Simulation summary

1. (0001)-oriented ordered Si$_{0.5}$Sn$_{0.5}$ surface (R$\bar{3}$m, No. 166), slab thickness 6.9 Å, H-passivated: HSE06@PBE electron affinity (EA) 3.61 eV
2. Ru$_3$Fe (P6$_3$/mmc, No. 194): RPBE (remark: doubtful: it includes the strain energy of another functional's geometry) formation energy from the elements 0.12 eV per atom
3. CuSnO$_2$ (P4mm, No. 99), isolated sheet, 2-layer-thick film: PBE+D3(BJ) (remark: doubtful) cleavage energy 0.45 J/m2
4. In2Ga3AlP6 (C2): GFN1-xTB (tight binding) v$_t$ (polycrystal) 2.984 km s⁻¹, Debye temperature (elastic) 347.6 K
5. ordered SnS$_{0.5}$Se$_{1.5}$ (P3m1, No. 156), neutral sulfur-on-tin antisite defect (next to 6 Se), 24-site supercell, all Δμ = 0 relative to the elemental phases: PBE+D3(BJ) E$_f$ 2.10 eV
6. (11$\bar{2}$0)-oriented InBNP surface (P3m1, No. 156), film thickness 8.4 Å: DFT-PBE ionization energy 4.83 eV
7. WMo$_2$O$_9$ (Cmmm, No. 65): PET-MAD-S 1.6 (machine-learned potential) shear modulus (VRH average) 108.6 GPa, polycrystalline Young's modulus (Hill) 267.4 GPa, highest phonon frequency at q = 0 for the cell used in the calculation 895.8 cm⁻¹, Poisson's ratio ν$_H$ in the Hill approximation 0.231, polycrystalline longitudinal sound velocity 8.017 km s⁻¹, v$_t$ (polycrystal) 4.742 km s⁻¹
8. Hg$_2$SnCdTe$_4$ (P4/mmm, No. 123): DFT-r2SCAN electronic density of states near the Fermi level (within about 0.4 eV) 0.332 states/eV per atom
9. FeSc$_3$Y$_3$P$_2$ (Amm2, No. 38): AM05 electronic density of states near the Fermi level (within about 0.4 eV) 1.020 states/eV per atom
10. Zn$_3$SnMg$_2$S$_3$Se$_3$ (P31m, No. 157), arsenic atom occupying a selenium lattice site, 1 out of 9: DFT-PBE unit-cell parameter a 7.000 angstrom, c-axis length 6.994 angstrom, mean distance between the dopant and its 4 nearest neighbours 2.529 angstrom, relative variation of the volume per atom -0.560 %
11. RuWO$_4$ (Cmmm, No. 65): DFT-PBE bulk modulus 249 GPa
12. (100)-oriented LiCsTeO$_4$ surface (I$\bar{4}$, No. 82), film thickness 15.1 Å: HSE06@PBE calculated bandgap energy 4.41 eV